r²SCAN gives an O atom (bonded to 1 In, 1 Ga and 1 Zn; 3.19 Å from the defect) at interstitial H (charge +1; as a hydroxyl; nearest metals Zn at 2.6 Å, In at 2.6 Å, In at 2.7 Å, Ga at 3.4 Å and Ga at 3.4 Å) in amorphous InGaZnO4 (cooled at 270 K/ps) (remark: such values missed their lab check; a learned potential made the glass) a quadrupole coupling C_Q of ¹⁷O of 4.96 MHz and a field-gradient asymmetry η of 0.47.